1. dehydrated amorphous SiO2 surface exposing strained silicon atoms and bearing 1.4 free OH groups per square nanometer, surface O atom (bonded to Si, and to Si of the adsorbate; 0.9 Å below the adsorbate-free surface's top heavy atom) beside reacted SiH2(NEt2)2 (split into C4H12NSi (on O) and C4H10N (on Si)), areal coverage of 0.69 per square nanometer: HSE06 ΔSCF on r²SCAN+rVV10 geometries (remark: its lab check passed, but had no case like this; one small patch, and a learned potential made the glass; the surface is metastable, as it has a lower form; other products may be lower) O 1s core-level binding energy (CLBE, from the surface's pre-adsorption vacuum level, aligned to one measured peak) 537.80 eV, O 1s core-level shift with respect to the substrate line -0.36 eV
2. non-crystalline Al2O3 carrying 7.2 OH per nm² of surface, surface O atom (bonded to H and Al, and to Si of the adsorbate; 0.1 Å below the adsorbate-free surface's top heavy atom) beside intact adsorbed SiCl4, areal coverage of 0.90 per square nanometer: HSE06 ΔSCF on r²SCAN+rVV10 geometries (remark: its lab check passed, but had no case like this; one small patch, and a learned potential made the glass; the surface is metastable, as it has a lower form; a bond of the surface opens) O 1s core-level binding energy (CLBE, from the surface's pre-adsorption vacuum level, aligned to one measured peak) 538.80 eV, O 1s core-level shift with respect to the substrate line 2.81 eV
3. hydroxylated m-HfO2(-111) with terminal and bridging OH coverages of 2.3 and 2.3 nm⁻², surface O atom (bonded to 2 Hf, and to Mo of the adsorbate; 0.5 Å below the adsorbate-free surface's top heavy atom) beside intact adsorbed MoOCl4, areal coverage of 0.76 per square nanometer: HSE06 ΔSCF on r²SCAN+rVV10 geometries (remark: its lab check passed, but had no case like this; partly dissociated, with a bond stretched by over 18%; a bond of the surface opens) O 1s core-level binding energy (CLBE, from the surface's pre-adsorption vacuum level, aligned to one measured peak) 536.27 eV, O 1s core-level shift with respect to the substrate line 1.07 eV